Calculated properties

monoclinic Ba₂OFAt in C2/m, neutral Ba monovacancy (5-fold site), 30-atom cell | DFT (r2SCAN) | total spin moment per cell: 2 Bohr magnetons | maximum atom-resolved spin moment: 0.634 Bohr magnetons
RbSO2H in C2/m, F substituting for O (site 2 of 3), 1 in 16 | mBEEF | total spin moment per cell: 1.001 Bohr magnetons | maximum atom-resolved spin moment: 0.228 Bohr magnetons
rhombohedral GeAs₂Te₄ in R-3m, Ti atom occupying a Ge lattice site, 1 in 4 | rVV10 (remark: doubtful: the moment doesn't fit the electron count, so bands are partly filled on this k-mesh) | total spin moment per cell: 1 Bohr magnetons | maximum atom-resolved spin moment: 0.821 Bohr magnetons
cubic Cs₂InCrBr₆ in Fm-3m, neutral interstitial O, 30-atom cell | DFT (LDA) (remark: not the ground state) | total spin moment per cell: 11 Bohr magnetons | maximum atom-resolved spin moment: 4.091 Bohr magnetons
alpha-As2Te3 in C2/m, Ta substituting for As (6-fold site), 1 in 12 | TASK (remark: doubtful) | total spin moment per cell: 2 Bohr magnetons | maximum atom-resolved spin moment: 1.147 Bohr magnetons
wurtz-stannite MgCu₂SiS₄, W atom occupying a Mg lattice site, 1 in 4 | DFT (r2SCAN) | total spin moment per cell: 2 Bohr magnetons | maximum atom-resolved spin moment: 0.972 Bohr magnetons
NaCaYF6 in P3, neutral F interstitial, 27-atom cell | DFT (PBEsol) | total spin moment per cell: 1 Bohr magnetons | maximum atom-resolved spin moment: 0.586 Bohr magnetons
tetragonal barium metatantalate (BaTa₂O₆) in P4/mmm, neutral Ta monovacancy, 36-atom cell | TASK | total spin moment per cell: 5 Bohr magnetons | maximum atom-resolved spin moment: 1.427 Bohr magnetons
monoclinic Al₅As₃Se₃ in Pm, neutral As monovacancy (site 2 of 2), 33-atom cell | DFT (r2SCAN) | total spin moment per cell: 1.001 Bohr magnetons | maximum atom-resolved spin moment: 0.093 Bohr magnetons
high-pressure clinoenstatite (magnesium metasilicate) in C2/c, Bi atom occupying a Si lattice site, 1 in 8 | DFT (r2SCAN) | total spin moment per cell: 1 Bohr magnetons | maximum atom-resolved spin moment: 0.268 Bohr magnetons
scheelite-type zirconium silicate, Ir atom occupying a Zr lattice site, 1 in 8 | DFT (r2SCAN) | total spin moment per cell: 1 Bohr magnetons | maximum atom-resolved spin moment: 0.557 Bohr magnetons
LiCl in F-43m, Cd substituting for Li, 1 in 27 | DFT (r2SCAN) | total spin moment per cell: 1 Bohr magnetons | maximum atom-resolved spin moment: 0.367 Bohr magnetons
monoclinic YZnGeN₃ in Cc, In atom occupying a Ge lattice site, 1 in 6 | DFT (PBEsol) | total spin moment per cell: 0.992 Bohr magnetons | maximum atom-resolved spin moment: 0.239 Bohr magnetons
rhombohedral K₃Ag₃Sb₂ in R-3m, Ge atom occupying a Sb lattice site, 1 in 8 | DFT (PBEsol) | total spin moment per cell: 1 Bohr magnetons | maximum atom-resolved spin moment: 0.209 Bohr magnetons
rhombohedral MnNiF₆ in R-3, neutral Ni monovacancy, 32-atom cell | EV93 (remark: doubtful: the moment doesn't fit the electron count, so bands are partly filled on this k-mesh) | total spin moment per cell: 17.41 Bohr magnetons | maximum atom-resolved spin moment: 2.841 Bohr magnetons
cubic Cs₂SrCdCl₆ in Fm-3m, neutral interstitial Sr, 30-atom cell | r2SCAN+D4 | total spin moment per cell: 0.000 Bohr magnetons | maximum atom-resolved spin moment: 0.378 Bohr magnetons
RaPdO3 in P63mc, Ag substituting for Pd, 1 in 6 | DFT (r2SCAN) | total spin moment per cell: 1 Bohr magnetons | maximum atom-resolved spin moment: 0.338 Bohr magnetons
rhombohedral cesium hexafluorobromate (CsBrF₆) in R-3m, Te atom occupying a Br lattice site, 1 in 4 | DFT (r2SCAN) | total spin moment per cell: 1 Bohr magnetons | maximum atom-resolved spin moment: 0.237 Bohr magnetons
monoclinic AgInGa₄Te₈ in C2, Cd atom occupying a Ga lattice site (site 2 of 3), 25% Cd | hybrid DFT (HSE06) (remark: doubtful: a missing or small moment may come from starting with too little spin, or none) | total spin moment per cell: 0.000 Bohr magnetons | maximum atom-resolved spin moment: 0.000 Bohr magnetons
cubic FeCoNiAl in F-43m, Mn atom occupying a Co lattice site, 1 in 8 | DFT (PBEsol) (remark: doubtful) | total spin moment per cell: 35.01 Bohr magnetons
monoclinic barium indate (Ba₂In₂O₅) in C2/m, Mg atom occupying an In lattice site, 1 in 8 | DFT (PBEsol) | total spin moment per cell: 0.976 Bohr magnetons | maximum atom-resolved spin moment: 0.388 Bohr magnetons
rhombohedral IGZO (InGaZnO₄) in R3m, Nb atom occupying a Ga lattice site, 1 in 4 | r2SCAN+rVV10 (remark: doubtful: the moment doesn't fit the electron count, so bands are partly filled on this k-mesh) | total spin moment per cell: 1.284 Bohr magnetons | maximum atom-resolved spin moment: 0.654 Bohr magnetons
orthorhombic CdZnSeTe in I2₁2₁2₁, Bi atom occupying a Se lattice site (site 2 of 2), 1 in 8 | mBEEF (remark: doubtful) | total spin moment per cell: 0.333 Bohr magnetons | maximum atom-resolved spin moment: 0.088 Bohr magnetons
pyrite-type tin dioxide, Li atom occupying a Sn lattice site, 1 in 16 | DFT (LDA) (remark: doubtful: a missing or small moment may come from starting with too little spin, or none) | total spin moment per cell: 0.003 Bohr magnetons | maximum atom-resolved spin moment: 0.000 Bohr magnetons